DFT results

Al1 Pd2 in Pnma, point defect Ga_Pd (site 2 of 2), substituted fraction x = 1/16; optB88-vdW; DOS near EF (about ±0.4 eV) 0.278 states/eV per atom
Cs1 Na1 S2 Zn1 in C2/c; HSE; minimum interatomic distance 2.371 Å
Mg1 Sb2 Zr1 (10-10) surface in P-3m1, 14.1 Å slab; optB86b-vdW; vacuum work function 4.9 eV
Ge1 Ti3 in I4/mmm, point defect Al_Ge, substituted fraction x = 1/9; HSE; substitution energy 0.6 eV
ZrTa5Mo6 in Immm; GGA-PBEsol; bulk elastic modulus 230 GPa
Fe3 Pt4 Ti2 in C2/m; r²SCAN; DOS near EF (about ±0.2 eV) 0.604 states/eV per atom; spin polarization near the Fermi level -23.62 %; Voigt–Reuss–Hill shear modulus 80.19 GPa; E_VRH 212.7 GPa; maximum atom-resolved spin moment 3.162 μ_B; Poisson's ratio (Hill) 0.326
Co1 Ni3 Pt2 (10-10) surface in P-3m1, 4.6 Å slab; GGA-PBEsol; vacuum work function 5.2 eV
Pt1 S4 Se2 Ta2 in C2/m, isolated sheet, number of layers: 2; rVV10; DOS near EF (about ±0.2 eV) 0.173 states/eV per atom
Cd4 Mg1 Te6 Zn1 in P3m1, point defect Sb_Te (site 5 of 6), 4.17% Sb substitution; HSE; theoretical energy of the lowest unoccupied state relative to the highest occupied state 0.000 eV
Co1 Mo1 Ti1 V1 in F-43m; r²SCAN; lattice parameter along the a axis 5.997 Å
Al4 Hf1 Zr1 in F-43m, point defect V_Zr (q = 0), 24-atom simulation cell, with respect to the elemental phases; LAK (remark: doubtful: it includes the strain energy of another functional's geometry); defect formation energy 3.2 eV
Al1 Ba1 Ga1 S4 in P4/nbm; r²SCAN; bulk elastic modulus 35 GPa
delta-Pd2Al3, point defect Ge_Pd, 5.56% Ge substitution; rev-vdW-DF2; DOS near EF (about ±0.4 eV) 0.221 states/eV per atom
Hf3 S1 Se9 Zr2 in P3m1, point defect V_Se (q = 0) (site 8 of 9), 45-atom supercell; r²SCAN+D3(BJ); total magnetic moment per cell 1.987 μ_B; maximum atom-resolved spin moment 0.261 μ_B
Al16 Ir7 Ti6 in Fm-3m, point defect Ga_Al (13-fold site), substituted fraction x = 1/16; GGA-PBEsol (remark: doubtful); DOS near EF (about ±0.4 eV) 0.524 states/eV per atom
HfNbMn2 in Fm-3m, (110) surface, 8.7 Å film; mBEEF; DOS near EF (about ±0.2 eV) 0.841 states/eV per atom; spin polarization near the Fermi level -51.23 %; maximum atom-resolved spin moment 2.968 μ_B
Ga3 Ge2 Pt1 Sc2 Y1 (010) surface in Amm2, 5.9 Å slab; r²SCAN+SOC; theoretical electronic band gap 0.0 eV
Au1 In2 Pd8 in C2/m; PET-MAD-S 1.6 (machine-learned potential) (remark: without LO-TO splitting); highest phonon wavenumber at q = 0 (without LO–TO splitting) 194 cm⁻¹
Ba2 Pt1 Si1 (010) surface in Amm2, 5.0 Å slab; GGA-PBEsol; E_surf 0.5 J m⁻²
AuInSn in C2/m; r²SCAN+SOC; DOS near EF (about ±0.4 eV) 0.420 states/eV per atom
C5 Ta1 Ti4 in I4/m; r²SCAN+SOC; DOS near EF (about ±0.4 eV) 0.200 states/eV per atom
LaPtPdGa2 in P4/nmm, (100) surface, 8.6 Å film; HSE; theoretical electronic band gap 0.0 eV
Ge2 Pd3 Pt1 in C2/c; r²SCAN; minimum interatomic distance 2.399 Å
Bi1 Cl4 Se2 in P-1; vdW-DF-cx (remark: doubtful); electron band mass 3.78 m_0
Ba2 Ca1 S4 Sr1 in P2/m; HSE; mean atomic volume 29 Å^3/atom
La3 Pt2 Si4 in C2/m, point defect La_Pt (q = 0), 27-atom supercell; OFR2; DOS near EF (about ±0.4 eV) 0.561 states/eV per atom
Mo2 Nb1 (001) surface in I4/mmm, 19.1 Å slab; r²SCAN; E_surf 4.0 J m⁻²
RuZn2Si in P63/mmc, (10-10) surface, 10.3 Å film; HSE; vacuum work function 4.3 eV
La2 Mn1 Ni1 O6 (010) surface in P21/c, 10.8 Å slab; r²SCAN+rVV10; total magnetic moment per atom 0.5 μ_B/atom
Al5 Cu1 Ir4 (101) surface in P4/mmm, 8.8 Å slab; r²SCAN+D3(BJ); theoretical electronic band gap 0.0 eV
Ge4 Ir1 in P3121, point defect Y_Ir, substituted fraction x = 1/6; GGA-PBEsol; DOS near EF (about ±0.4 eV) 0.317 states/eV per atom
As2 Fe2 P1 Sb1 in C2/m; PBEsol+DMFT; theoretical electronic band gap 0.0 eV